Relaxed structures from a DFT study of SiHCl2 adsorbed on Ni/Si-terminated NiSi(010) (axes b < a < c)

They can include metastable forms and reference structures, such as a clean host or a free molecule. Learned potentials proposed many of the starting structures, and made any amorphous part.

A slab (Cl2HNi40Si41), relaxed in rev-vdW-DF2 with the first 32 atoms held:
84
Lattice="11.2008 0 0 -5.6004 10.3126 0 0 0 22.5" pbc="T T F"
Ni 1.742 0.04 6
Ni 7.342 0.04 6
Si -0.473 0.931 6
Si 5.128 0.931 6
Ni 1.058 2.618 6
Ni 6.659 2.618 6
Si 3.273 3.509 6
Si 8.873 3.509 6
Ni 1.742 5.196 6
Ni 7.343 5.196 6
Si -0.473 6.087 6
Si 5.128 6.087 6
Ni 1.058 7.774 6
Ni 6.659 7.774 6
Si -2.328 8.666 6
Si 3.273 8.666 6
Si 2.328 1.647 7.682
Si 7.928 1.647 7.682
Ni -1.058 2.538 7.682
Ni 4.542 2.538 7.682
Si 0.473 4.225 7.682
Si 6.073 4.225 7.682
Ni -1.742 5.117 7.682
Ni 3.858 5.117 7.682
Si -3.273 6.803 7.682
Si 2.328 6.803 7.682
Ni -1.058 7.695 7.682
Ni 4.542 7.695 7.682
Si 0.473 9.382 7.682
Si 6.073 9.382 7.682
Ni -1.742 10.273 7.682
Ni 3.858 10.273 7.682
Si -0.452 0.926 9.341
Si 8.814 3.481 9.307
Ni 1.781 5.2 9.331
Si -0.387 6.1 9.271
Ni 6.616 7.782 9.346
Si -2.372 8.697 9.3
Ni 1.728 0.06 9.373
Ni 7.363 0.05 9.371
Si 5.135 0.97 9.351
Ni 1.083 2.64 9.388
Ni 6.642 2.639 9.358
Si 3.295 3.512 9.373
Ni 7.308 5.2 9.365
Si 5.106 6.082 9.372
Ni 1.092 7.795 9.351
Si 3.3 8.639 9.397
Ni -1.732 5.131 10.793
Ni -1.048 2.549 10.94
Ni -1.077 7.71 10.883
Si 0.45 4.291 11.02
Si -3.238 6.841 10.952
Si 0.448 9.377 10.985
Ni -1.727 10.29 10.985
Ni 3.866 10.274 11.032
Si 2.349 1.666 11.073
Si 7.946 1.69 11.068
Ni 4.511 2.57 11.108
Si 6.096 4.206 11.117
Ni 3.891 5.085 11.075
Si 2.292 6.706 11.089
Si 6.037 9.317 11.055
Ni 4.505 7.616 11.17
Ni 1.771 0.022 12.524
Ni 7.327 0.059 12.529
Ni 1.011 2.686 12.533
Ni 7.534 5.275 12.489
Ni 0.922 7.8 12.526
Si -0.352 0.909 12.601
Si 5.256 0.931 12.569
Si 8.968 3.534 12.618
Si -0.684 6.091 12.608
Ni 6.748 7.777 12.575
Si 3.095 8.629 12.619
Ni 6.79 2.683 12.727
Ni 1.494 5.277 12.728
Si -2.313 8.599 12.653
Si 3.119 3.576 12.807
Si 5.327 6.005 12.796
Si 4.378 4.642 14.549
Cl 2.344 6.035 14.68
Cl 6.108 3.188 14.881
H 4.391 4.875 16.02

A slab (Cl2HNi40Si41), relaxed in rev-vdW-DF2 with the first 32 atoms held:
84
Lattice="11.2008 0 0 -5.6004 10.3126 0 0 0 22.5" pbc="T T F"
Ni 1.742 0.04 6
Ni 7.342 0.04 6
Si -0.473 0.931 6
Si 5.128 0.931 6
Ni 1.058 2.618 6
Ni 6.659 2.618 6
Si 3.273 3.509 6
Si 8.873 3.509 6
Ni 1.742 5.196 6
Ni 7.343 5.196 6
Si -0.473 6.087 6
Si 5.128 6.087 6
Ni 1.058 7.774 6
Ni 6.659 7.774 6
Si -2.328 8.666 6
Si 3.273 8.666 6
Si 2.328 1.647 7.682
Si 7.928 1.647 7.682
Ni -1.058 2.538 7.682
Ni 4.542 2.538 7.682
Si 0.473 4.225 7.682
Si 6.073 4.225 7.682
Ni -1.742 5.117 7.682
Ni 3.858 5.117 7.682
Si -3.273 6.803 7.682
Si 2.328 6.803 7.682
Ni -1.058 7.695 7.682
Ni 4.542 7.695 7.682
Si 0.473 9.382 7.682
Si 6.073 9.382 7.682
Ni -1.742 10.273 7.682
Ni 3.858 10.273 7.682
Si -0.441 0.938 9.336
Ni 6.649 2.623 9.338
Si 8.852 3.522 9.329
Ni 1.755 5.197 9.346
Si -0.471 6.095 9.347
Si 5.144 6.086 9.335
Ni 1.041 7.791 9.348
Si 3.245 8.696 9.334
Ni 1.756 0.053 9.358
Ni 7.323 0.065 9.41
Si 5.119 0.944 9.355
Ni 1.085 2.633 9.383
Si 3.286 3.489 9.367
Ni 7.343 5.205 9.353
Ni 6.66 7.787 9.375
Si -2.338 8.665 9.353
Ni 9.493 0.004 11.026
Si 7.957 1.722 11.045
Ni -1.045 2.571 10.961
Si 6.054 4.181 11.005
Si 0.465 4.258 11.021
Ni -1.744 5.116 11.024
Ni 3.873 5.104 10.989
Si 2.352 6.796 10.996
Ni -1.106 7.673 11.045
Ni 4.522 7.719 10.96
Si 0.42 9.35 11.044
Si 6.045 9.408 11.026
Ni -1.734 10.271 11.038
Si 2.369 1.662 11.079
Ni 4.537 2.502 11.107
Si -3.324 6.723 11.081
Ni 7.37 0.077 12.466
Ni 1.745 5.26 12.547
Ni 1.081 7.792 12.543
Ni 6.573 7.785 12.544
Ni 1.689 0.096 12.573
Ni 1.117 2.727 12.573
Si -2.527 8.631 12.563
Si 3.198 8.646 12.623
Si 5.256 0.875 12.71
Si -0.398 1.02 12.66
Si 8.898 3.502 12.682
Ni 7.219 5.127 12.658
Si -0.39 6.06 12.678
Si 5.066 6.119 12.672
Ni 6.72 2.642 12.76
Si 3.313 3.63 12.817
Si 5.394 4.037 14.015
H 6.262 2.546 14.255
Cl 4.322 0.55 14.598
Cl 5.482 4.492 16.043

A slab (Cl2HNi40Si41), relaxed in rev-vdW-DF2 with the first 32 atoms held:
84
Lattice="11.2008 0 0 -5.6004 10.3126 0 0 0 22.5" pbc="T T F"
Ni 1.742 0.04 6
Ni 7.342 0.04 6
Si -0.473 0.931 6
Si 5.128 0.931 6
Ni 1.058 2.618 6
Ni 6.659 2.618 6
Si 3.273 3.509 6
Si 8.873 3.509 6
Ni 1.742 5.196 6
Ni 7.343 5.196 6
Si -0.473 6.087 6
Si 5.128 6.087 6
Ni 1.058 7.774 6
Ni 6.659 7.774 6
Si -2.328 8.666 6
Si 3.273 8.666 6
Si 2.328 1.647 7.682
Si 7.928 1.647 7.682
Ni -1.058 2.538 7.682
Ni 4.542 2.538 7.682
Si 0.473 4.225 7.682
Si 6.073 4.225 7.682
Ni -1.742 5.117 7.682
Ni 3.858 5.117 7.682
Si -3.273 6.803 7.682
Si 2.328 6.803 7.682
Ni -1.058 7.695 7.682
Ni 4.542 7.695 7.682
Si 0.473 9.382 7.682
Si 6.073 9.382 7.682
Ni -1.742 10.273 7.682
Ni 3.858 10.273 7.682
Ni 7.364 0.045 9.34
Ni 1.74 0.052 9.338
Si -0.46 0.941 9.342
Si 5.148 0.944 9.336
Si 8.852 3.509 9.344
Si -0.427 6.09 9.325
Si -2.35 8.683 9.318
Ni 1.062 2.64 9.371
Ni 6.655 2.635 9.365
Si 3.274 3.526 9.359
Ni 1.76 5.208 9.36
Ni 7.323 5.205 9.39
Si 5.11 6.098 9.365
Ni 1.079 7.786 9.362
Ni 6.64 7.784 9.358
Si 3.282 8.644 9.374
Ni -1.056 7.721 10.943
Si 2.32 1.597 11.026
Si 7.949 1.636 11.033
Ni -1.067 2.542 11.008
Ni 4.519 2.535 11.033
Ni -1.716 5.132 10.956
Si -3.221 6.841 10.996
Si 0.475 9.404 11.008
Si 6.054 9.366 11.031
Ni -1.713 10.276 10.992
Ni 3.871 10.269 11.009
Si 6.04 4.224 11.074
Si 0.466 4.259 11.073
Ni 3.867 5.126 11.079
Si 2.3 6.765 11.095
Ni 4.506 7.677 11.114
Ni 1.012 2.609 12.544
Ni 7.409 5.26 12.494
Ni 1.748 0.034 12.572
Ni 7.33 0.084 12.584
Ni 6.679 2.644 12.566
Si 3.084 3.474 12.552
Si 8.811 3.496 12.637
Ni 1.003 7.845 12.56
Ni 6.739 7.829 12.557
Si -0.411 0.861 12.674
Si 5.198 0.905 12.656
Ni 1.645 5.247 12.727
Si -0.51 6.126 12.651
Si 5.262 6.099 12.711
Si -2.318 8.645 12.681
Si 3.173 8.681 12.683
Si 4.493 5.711 14.888
Cl 2.38 5.875 15.072
Cl 4.948 3.769 15.496
H 5.008 6.619 15.951

A slab (Cl2HNi40Si41), relaxed in rev-vdW-DF2 with the first 32 atoms held:
84
Lattice="11.2008 0 0 -5.6004 10.3126 0 0 0 22.5" pbc="T T F"
Ni 1.742 0.04 6
Ni 7.342 0.04 6
Si -0.473 0.931 6
Si 5.128 0.931 6
Ni 1.058 2.618 6
Ni 6.659 2.618 6
Si 3.273 3.509 6
Si 8.873 3.509 6
Ni 1.742 5.196 6
Ni 7.343 5.196 6
Si -0.473 6.087 6
Si 5.128 6.087 6
Ni 1.058 7.774 6
Ni 6.659 7.774 6
Si -2.328 8.666 6
Si 3.273 8.666 6
Si 2.328 1.647 7.682
Si 7.928 1.647 7.682
Ni -1.058 2.538 7.682
Ni 4.542 2.538 7.682
Si 0.473 4.225 7.682
Si 6.073 4.225 7.682
Ni -1.742 5.117 7.682
Ni 3.858 5.117 7.682
Si -3.273 6.803 7.682
Si 2.328 6.803 7.682
Ni -1.058 7.695 7.682
Ni 4.542 7.695 7.682
Si 0.473 9.382 7.682
Si 6.073 9.382 7.682
Ni -1.742 10.273 7.682
Ni 3.858 10.273 7.682
Ni 1.75 0.048 9.345
Si -0.439 0.92 9.32
Ni 1.073 2.633 9.341
Ni 6.648 2.633 9.342
Si 8.84 3.524 9.322
Si -2.337 8.67 9.346
Si 3.254 8.68 9.336
Ni 7.338 0.064 9.37
Si 5.128 0.958 9.353
Si 3.29 3.517 9.373
Ni 1.756 5.206 9.366
Ni 7.329 5.205 9.391
Si -0.468 6.107 9.352
Si 5.123 6.082 9.366
Ni 1.06 7.787 9.363
Ni 6.655 7.78 9.364
Ni -1.057 2.531 10.905
Si 0.437 4.231 11.003
Ni -1.753 5.135 11.014
Si 2.356 6.798 11.048
Ni -1.084 7.718 11.036
Ni 4.538 7.733 10.999
Si 0.462 9.379 11.031
Si 6.073 9.404 11.037
Ni -1.738 10.294 11.005
Ni 3.876 10.298 11.004
Si 2.283 1.629 11.052
Si 7.936 1.695 11.061
Ni 4.511 2.519 11.104
Si 6.087 4.13 11.074
Ni 3.896 5.102 11.101
Si -3.262 6.824 11.058
Ni 1.703 0.09 12.614
Ni 7.355 0.083 12.552
Ni 0.959 2.662 12.579
Si 3.086 3.481 12.649
Ni 1.69 5.235 12.551
Ni 7.38 5.159 12.634
Si 5.274 6.144 12.57
Ni 1.063 7.812 12.568
Ni 6.686 7.848 12.593
Si -0.46 0.903 12.696
Si 5.224 0.879 12.665
Si 9.014 3.464 12.669
Si -0.419 6.081 12.665
Si -2.382 8.699 12.695
Si 3.197 8.657 12.653
Ni 6.781 2.629 12.816
H 6.489 2.579 14.451
Si 6.653 4.192 14.533
Cl 4.78 4.664 15.375
Cl 7.981 4.407 16.108

A slab (Cl2HNi40Si41), relaxed in rev-vdW-DF2 with the first 32 atoms held:
84
Lattice="11.2008 0 0 -5.6004 10.3126 0 0 0 22.5" pbc="T T F"
Ni 1.742 0.04 6
Ni 7.342 0.04 6
Si -0.473 0.931 6
Si 5.128 0.931 6
Ni 1.058 2.618 6
Ni 6.659 2.618 6
Si 3.273 3.509 6
Si 8.873 3.509 6
Ni 1.742 5.196 6
Ni 7.343 5.196 6
Si -0.473 6.087 6
Si 5.128 6.087 6
Ni 1.058 7.774 6
Ni 6.659 7.774 6
Si -2.328 8.666 6
Si 3.273 8.666 6
Si 2.328 1.647 7.682
Si 7.928 1.647 7.682
Ni -1.058 2.538 7.682
Ni 4.542 2.538 7.682
Si 0.473 4.225 7.682
Si 6.073 4.225 7.682
Ni -1.742 5.117 7.682
Ni 3.858 5.117 7.682
Si -3.273 6.803 7.682
Si 2.328 6.803 7.682
Ni -1.058 7.695 7.682
Ni 4.542 7.695 7.682
Si 0.473 9.382 7.682
Si 6.073 9.382 7.682
Ni -1.742 10.273 7.682
Ni 3.858 10.273 7.682
Si -0.454 0.948 9.341
Si 5.144 0.936 9.341
Ni 6.655 2.63 9.344
Si 8.846 3.499 9.325
Ni 1.755 5.208 9.343
Ni 7.333 5.208 9.338
Si -0.435 6.1 9.321
Si -2.333 8.682 9.349
Ni 1.741 0.049 9.364
Ni 7.353 0.042 9.365
Ni 1.066 2.647 9.374
Si 3.274 3.537 9.352
Si 5.113 6.098 9.373
Ni 1.077 7.786 9.39
Ni 6.646 7.787 9.365
Si 3.285 8.659 9.372
Ni -1.741 5.112 10.911
Ni 9.466 0.003 11.009
Si 2.342 1.647 11.032
Si 7.926 1.672 11.04
Ni -1.075 2.56 11.014
Ni 4.542 2.558 10.996
Si 6.118 4.211 11.047
Si -3.239 6.806 11.002
Ni -1.047 7.705 11.004
Ni -1.715 10.299 11.025
Si 0.463 4.274 11.066
Ni 3.893 5.104 11.104
Si 2.311 6.708 11.078
Ni 4.505 7.677 11.108
Si 0.456 9.403 11.051
Si 6.048 9.371 11.052
Ni 1.748 0.073 12.565
Ni 7.302 0.115 12.589
Ni 1.053 2.664 12.556
Ni 6.688 2.673 12.612
Ni 7.439 5.238 12.582
Ni 1.007 7.743 12.633
Ni 6.716 7.81 12.555
Si 3.11 8.722 12.562
Si -0.383 0.925 12.65
Si 5.169 0.969 12.696
Si 3.188 3.458 12.663
Si 8.853 3.476 12.704
Si -0.613 6.047 12.674
Si 5.313 6.058 12.653
Si -2.374 8.654 12.659
Ni 1.626 5.206 12.814
H 1.938 5.183 14.451
Si 1.726 6.785 14.536
Cl 3.596 7.307 15.362
Cl 0.41 6.959 16.125

A slab (Cl2HNi40Si41), relaxed in rev-vdW-DF2 with the first 32 atoms held:
84
Lattice="11.2008 0 0 -5.6004 10.3126 0 0 0 22.5" pbc="T T F"
Ni 1.742 0.04 6
Ni 7.342 0.04 6
Si -0.473 0.931 6
Si 5.128 0.931 6
Ni 1.058 2.618 6
Ni 6.659 2.618 6
Si 3.273 3.509 6
Si 8.873 3.509 6
Ni 1.742 5.196 6
Ni 7.343 5.196 6
Si -0.473 6.087 6
Si 5.128 6.087 6
Ni 1.058 7.774 6
Ni 6.659 7.774 6
Si -2.328 8.666 6
Si 3.273 8.666 6
Si 2.328 1.647 7.682
Si 7.928 1.647 7.682
Ni -1.058 2.538 7.682
Ni 4.542 2.538 7.682
Si 0.473 4.225 7.682
Si 6.073 4.225 7.682
Ni -1.742 5.117 7.682
Ni 3.858 5.117 7.682
Si -3.273 6.803 7.682
Si 2.328 6.803 7.682
Ni -1.058 7.695 7.682
Ni 4.542 7.695 7.682
Si 0.473 9.382 7.682
Si 6.073 9.382 7.682
Ni -1.742 10.273 7.682
Ni 3.858 10.273 7.682
Si -0.446 0.947 9.337
Si 5.132 0.924 9.344
Ni 6.642 2.627 9.337
Si 8.852 3.528 9.331
Si -0.463 6.082 9.333
Ni 1.058 7.776 9.334
Si -2.348 8.684 9.337
Ni 1.754 0.062 9.368
Ni 7.342 0.055 9.388
Ni 1.084 2.638 9.401
Si 3.277 3.518 9.357
Ni 1.754 5.2 9.359
Ni 7.324 5.205 9.37
Si 5.109 6.083 9.372
Ni 6.64 7.778 9.367
Si 3.269 8.664 9.36
Si 7.958 1.713 11.019
Ni 4.528 2.507 11.014
Ni -1.061 2.563 10.982
Si 6.044 4.191 11.031
Si 0.437 4.27 11.028
Ni -1.74 5.12 11.022
Si -3.256 6.782 11.021
Si 2.328 6.781 11.034
Ni -1.072 7.684 10.958
Si 0.453 9.341 11.001
Si 6.024 9.382 11.008
Ni 3.871 10.306 10.997
Si 2.382 1.658 11.097
Ni 3.873 5.103 11.1
Ni 4.509 7.68 11.071
Ni -1.706 10.272 11.062
Ni 1.716 0.035 12.529
Ni 7.373 0.079 12.465
Ni 1.041 2.696 12.531
Ni 6.667 7.806 12.506
Si -0.38 0.941 12.619
Si 8.805 3.5 12.642
Ni 7.294 5.216 12.558
Ni 1.66 5.269 12.585
Ni 1.048 7.814 12.554
Si -2.413 8.603 12.615
Si 3.178 8.679 12.624
Si 5.298 0.873 12.657
Ni 6.67 2.669 12.681
Si -0.465 6.117 12.701
Si 5.17 6.124 12.729
Si 3.171 3.573 12.755
Si 5.034 3.114 14.157
Cl 4.297 0.868 14.69
Cl 4.389 6.214 14.729
H 5.145 3.447 15.615
